First-principles data

When the neutral silicon vacancy (site 4 of 6) in Si₆C₅Ge (space group P1) (24-atom supercell) is calculated with DFT-PBEsol, the maximum host-atom displacement is 0.439 Å.
We ran DFT-PBE on neutral interstitial lithium in SnGe₃Si₈ (space group P3m1) (36-atom supercell) and found that its maximum host-atom displacement is 0.089 Å.
We ran DFT-r2SCAN on neutral interstitial hydrogen in TiNbB₂ (space group Amm2) (28-atom supercell) and found that its maximum host-atom displacement is 0.047 Å.
We ran DFT-r2SCAN on neutral interstitial hydrogen in benitoite (BaTiSi₃O₉) (28-atom supercell) and found that its maximum host-atom displacement is 0.300 Å.
We ran DFT-r2SCAN on a neutral Si interstitial in Ge2SiC (space group P3m1) (36-atom cell) and found that its maximum host-atom displacement is 2.235 Å.
When the neutral oxygen self-interstitial in wurtzite MgO (space group P6₃mc) (36-atom supercell) is calculated with DFT-PBE, the maximum host-atom displacement is 0.743 Å.
When neutral interstitial nitrogen in hcp Al (36-atom supercell) is calculated with DFT-PBEsol, the maximum host-atom displacement is 0.174 Å.
We ran DFT-r2SCAN on the neutral silicon self-interstitial in ordered Sn₀.₂₅Ge₀.₁₂₅Si₀.₆₂₅ (space group P4̄2m) (32-atom supercell) and found that its maximum host-atom displacement is 0.063 Å.
When neutral interstitial boron in ordered Sn₀.₅Ge₀.₅ (space group P3̄m1) (36-atom supercell) is calculated with DFT (LDA), the maximum host-atom displacement is 0.634 Å.
When the neutral selenium self-interstitial in Zn₆S₅Se (space group P3m1) (36-atom supercell) is calculated with DFT-PBE, the maximum host-atom displacement is 1.087 Å.
When the neutral zinc self-interstitial in ordered Cd₀.₄Zn₀.₆S (space group Cm) (30-atom supercell) is calculated with DFT-PBEsol, the maximum host-atom displacement is 0.125 Å.
We ran DFT-PBE on a neutral H interstitial in zinc-blende CdTe (space group F-43m) (32-atom cell) and found that its maximum host-atom displacement is 0.626 Å.
When neutral interstitial oxygen in Si₇C (space group Amm2) (32-atom supercell) is calculated with DFT-r2SCAN, the maximum host-atom displacement is 0.386 Å.
We ran DFT-r2SCAN on neutral interstitial hydrogen in ordered PtGe₀.₂₅Si₀.₇₅ (space group Pm) (32-atom supercell) and found that its maximum host-atom displacement is 0.282 Å.
When the neutral selenium self-interstitial in ordered Ta₀.₂₅Nb₀.₇₅Se₂ (space group P3m1) (36-atom supercell) is calculated with PBE+D3(BJ), the maximum host-atom displacement is 0.332 Å.
When neutral interstitial hydrogen in alpha-GaN (36-atom supercell) is calculated with DFT-PBEsol, the maximum host-atom displacement is 0.465 Å.
We ran DFT-PBEsol on the neutral copper self-interstitial in KCu₃O₂ (space group R3̄m) (24-atom supercell) and found that its maximum host-atom displacement is 2.185 Å.
We ran DFT-PBEsol on neutral antisite tungsten on the titanium sublattice (site 1 of 2) in Ti₂TaWN₂ (space group P4mm) (24-atom supercell) and found that its maximum host-atom displacement is 0.055 Å.
We ran DFT-PBE on neutral interstitial copper in GeSi₂N₄ (space group Cc) (28-atom supercell) and found that its maximum host-atom displacement is 0.543 Å.
When neutral interstitial carbon in Zr₂Al (space group I4/mcm) (24-atom supercell) is calculated with DFT-PBE, the maximum host-atom displacement is 0.263 Å.
When neutral interstitial fluorine in galena (PbS) (32-atom supercell) is calculated with DFT-PBEsol, the maximum host-atom displacement is 0.273 Å.
When neutral interstitial lithium in ordered PbS₀.₅Te₀.₅ (space group R3̄m) (28-atom supercell) is calculated with DFT-PBEsol, the maximum host-atom displacement is 0.277 Å.
When neutral interstitial boron in merenskyite (PdTe₂) (27-atom supercell) is calculated with DFT-PBEsol, the maximum host-atom displacement is 1.621 Å.
We ran DFT-PBEsol on neutral interstitial lithium in Mg₃Sb₂ (space group P3̄m1) (45-atom supercell) and found that its maximum host-atom displacement is 0.129 Å.
We ran DFT-r2SCAN on a neutral H interstitial in NbSi2 (space group P3212) (27-atom cell) and found that its maximum host-atom displacement is 0.134 Å.
When neutral interstitial hydrogen in β-ZrNCl (24-atom supercell) is calculated with PBE+D3(BJ), the maximum host-atom displacement is 0.135 Å.
When neutral interstitial fluorine in diamond (C) (54-atom supercell) is calculated with DFT-PBE, the maximum host-atom displacement is 0.521 Å.
We ran DFT-PBEsol on neutral interstitial oxygen in ordered Sn₁.₅Ge₁.₅N₄ (space group R3) (28-atom supercell) and found that its maximum host-atom displacement is 0.577 Å.
We ran DFT-PBE on the neutral indium self-interstitial in YSc₂InN₄ (space group Pmm2) (32-atom supercell) and found that its maximum host-atom displacement is 1.452 Å.
We ran rev-vdW-DF2 on a neutral N vacancy (site 3 of 4) in AlB3N4 (space group Pm) (32-atom cell) and found that its maximum host-atom displacement is 0.690 Å.
We ran DFT-PBEsol on a neutral C interstitial in Mo6AlPt (space group Pm-3) (32-atom cell) and found that its maximum host-atom displacement is 0.387 Å.
We ran DFT (LDA) on neutral interstitial hydrogen in double perovskite Ba₂LiOsO₆ (30-atom supercell) and found that its maximum host-atom displacement is 0.282 Å.